Computed values

ZrAl2Ge (I4/mmm) | the RPA on the bulk modulus (on r2SCAN's orbitals) | bulk modulus in the random-phase approximation: 109.4 GPa